Computed values

Y2Mo3O12 in Pba2, (001) surface, ending in O over Mo and 2 O, from the bulk band edges / DFT-r2SCAN / ionization potential 9.07 eV
K3ZnH5 in I4/mcm, tetragonal, (110) slab, K termination above 2 H, from the bulk band edges / DFT-HSE06 / ionization potential 4.26 eV
PtSnSe in Pca21, orthorhombic, (100) slab, SnSe termination above 2 Pt, from the bulk band edges / DFT-r2SCAN / ionization potential 5.18 eV
LiSrBi in Pnma, (001) surface, ending in Li over Bi, from the bulk band edges / r2SCAN+rVV10 / ionization potential 2.82 eV
Pr6N3S4Br in Pnma, orthorhombic, (101) slab, S (out of PrNS) termination above Pr, Pr, S, N, Pr2NS2, S, Pr, PrN (out of PrNS) and Pr, from the bulk band edges / DFT-HSE06 (remark: 4f levels left out) / ionization potential 5.41 eV
Ba4SrF10 in I4/m, (312) surface, ending in Ba4SrF10 over Ba4SrF10, from the bulk band edges / DFT-HSE06 / ionization potential 8.20 eV
ordered In0.5Ga0.5N in Pmc21, orthorhombic, (010) slab, N termination above Ga, from the bulk band edges / DFT-HSE06 / ionization potential 6.48 eV
Cu2MgGeTe4 in I-42m, (101) surface, ending in half a plane of Mg over Te, from the bulk band edges / DFT-HSE06 / ionization potential 5.52 eV
C12H12HoNaO12 in C2221, orthorhombic, (021) slab, HO (out of CHO2) termination above O, a half layer of O, CO (out of CHO2) and C2H2, from the bulk band edges / r2SCAN+rVV10 (remark: 4f levels left out) / ionization potential 7.10 eV
NaFeZr2F11 in C2/m, monoclinic, (11-1) slab, F termination above F and Zr, from the bulk band edges / DFT-HSE06 / ionization potential 6.44 eV
TbAl3Cl12 in P3112, (10-10) surface, ending in 2 Cl over 2 Al, 4 Cl, 2 Cl, Tb (out of TbCl2) and 4 Cl, from the bulk band edges / r2SCAN+rVV10 (remark: 4f levels left out) / ionization potential 8.88 eV
BeZnSi2P4 in I-4, tetragonal, (110) slab, ZnSiP2 termination above BeSiP2, from the bulk band edges / DFT-HSE06 / ionization potential 5.91 eV
Cu2CdGeTe2Se2 in C2, monoclinic, (11-1) slab, CuSe termination above CuTe, from the bulk band edges / r2SCAN+rVV10 / ionization potential 5.38 eV
C24H32CuN4O6 in P-1, triclinic, (100) slab, H (out of CH3) termination above H (out of CH2), CH (out of CH2), H, CO, CH2 (out of CH3) and H, from the bulk band edges / r2SCAN+rVV10 / ionization potential 5.18 eV
Zn2SnSiP4 in I-4, tetragonal, (110) slab, P termination above ZnSi, from the bulk band edges / DFT-HSE06 / ionization potential 5.91 eV
K2NaInSb2 in Cmce, orthorhombic, (130) slab, K termination above Sb, K, NaIn, Sb, K and Sb, from the bulk band edges / r2SCAN+rVV10 / ionization potential 2.92 eV
Ba4HfRu3O12 in R-3m, (0001) surface, ending in Ru over Ba, from the bulk band edges / DFT-r2SCAN / ionization potential 4.15 eV
Al4CO4 in Cmc21, (110) surface, ending in Al over Al and CO2, from the bulk band edges / DFT-r2SCAN / ionization potential 5.63 eV
TlTmS2 in R-3m, rhombohedral, (0001) slab, a half layer of Tl termination above S, from the bulk band edges / DFT-HSE06 (remark: 4f levels left out) / ionization potential 4.08 eV
yttrium oxytungstate in P212121, orthorhombic, (001) slab, 2 O termination above O, from the bulk band edges / DFT-HSE06 / ionization potential 8.98 eV
SiO2 in C2/c, (11-2) surface, ending in O over O, from the bulk band edges / DFT-r2SCAN / ionization potential 8.67 eV [experimental value: SiO2 (amorphous): ionisation energy 9.4 eV]
Ge3As2Se6 in R-3m, (01-111) surface, ending in Se over Ge3As2Se4, from the bulk band edges / DFT-HSE06 / ionization potential 4.58 eV
Rb2AgCl3 in Pnma, orthorhombic, (101) slab, Ag termination above 2 Cl, from the bulk band edges / r2SCAN+rVV10 / ionization potential 6.26 eV
GdMoO4Cl in C2/m, monoclinic, (001) slab, Cl termination above Gd, 2 O, O and Mo, from the bulk band edges / DFT-r2SCAN / ionization potential 8.72 eV